Simulation summary

GeNb2Te4 (P2/m) by r²SCAN+rVV10 -> bulk modulus 40 GPa